Computed values

With r²SCAN, we obtain for magnesium antimonate [P42/mnm] a density of 5.99 g/cm³, an energy above competing phases of -139 meV/atom and a cohesive energy of 4.60 eV/atom. When it is measured, the density is 5.99 g/cm³ (byströmite, calculated from X-ray cell).
Calculations on BaIr2Ge2 [I4/mmm] with r²SCAN yield a density of 10.38 g/cm³, an energy above competing phases of -103 meV/atom, a cohesive energy of 5.50 eV/atom and a states at Fermi level of 0.20 per eV per atom.
Calculations on Ac2Ru2Al [Cmce] with r²SCAN yield a density of 9.56 g/cm³, an energy above competing phases of 86 meV/atom and a states at Fermi level of 0.55 per eV per atom.
With r2SCAN+rVV10, we obtain for thorium monosulfide [Fm-3m] a density of 9.45 g/cm³, a cohesive energy of 6.79 eV/atom and a states at Fermi level of 0.62 per eV per atom. Experimentally, it has a density of 9.56 g/cm³ (given as specific gravity) and a cohesive energy of 6.55 eV per atom (heat of atomization).
Calculations on LaN2 [I4/mmm] (NM calculation) with PBE yield a density of 6.33 g/cm³, a cohesive energy of 5.75 eV/atom and a states at Fermi level of 0.68 per eV per atom.
With r²SCAN, we obtain for Mg2Au3PaO6 [P6322] a density of 9.52 g/cm³, an energy above competing phases of 33 meV/atom and a cohesive energy of 5.21 eV/atom.
Calculations on Ba3Cd2Zn4O9 [Immm] with r²SCAN yield a density of 6.77 g/cm³, an energy above competing phases of 33 meV/atom and a cohesive energy of 4.14 eV/atom.
Calculations on Li2PtSi3 [R-3m] with r²SCAN yield a density of 5.51 g/cm³, a cohesive energy of 4.15 eV/atom and a states at Fermi level of 0.289 per eV per atom.